Q: What does SevenNet-l3i5 (machine-learned potential) give for RbCsPb2As2 in C2/m?
A: The formation energy is -0.36 eV/atom.

Task: estimate the BEEF-vdW result for Ti4NbV3Si4 in I-42m.
Answer: atomic volume 15.0 Å3/atom

Task: estimate the OFR2 result for Ti2Pd2InGa in P-6m2.
Answer: calculated electronic band gap 0.00 eV

Q: What does r2SCAN+SOC give for AgScSe2 in I-42d?
A: The atomic volume is 27.6 Å3/atom.

Task: estimate the HSE06 result for MgHgS2 in R-3m (at 4 GPa).
Answer: calculated lowest direct bandgap 2.829 eV

Q: What does HSE06 give for ScNbCo4 in F-43m?
A: The calculated electronic band gap is 0.00 eV.

Q: What does PBEsol give for Ca2SnGeSe4 in P2/m (-2.25% biaxial strain in the (001) plane) (remark: doubtful)?
A: The εs is 41.8.

Task: estimate the r2SCAN+rVV10 result for TaGa2F8 in C2/m.
Answer: density of states within about 0.4 eV of the Fermi energy 0.053 states/eV per atom

Task: estimate the rVV10 result for SrCdAsI in R-3m.
Answer: effective mass of electrons 0.11 m₀

Task: estimate the PBEsol+D3 result for BeZn3Se2STe in Cm.
Answer: effective mass of electrons 0.16 m₀

Q: What does r2SCAN give for CaC2-type BaO2 (uniaxial strain ∥ [100]: -3%, transverse dimensions constant)?
A: The mean NN distance is 1.889 angstrom, the smallest first-neighbour distance of oxygen is 1.491 angstrom and the distance from oxygen to the furthest atom in its first coordination sphere is 1.491 angstrom.

Q: What does TM give for ScAgCd2 in Fm-3m (-0.8% biaxial strain in the (111) plane)?
A: The density of states within about 0.2 eV of the Fermi energy is 0.425 states/eV per atom, the average vF is 5.666 10⁵ m/s, the strain energy is 1.908 meV/atom and the avg. in-plane stress (+ = tension) is -1.634 GPa.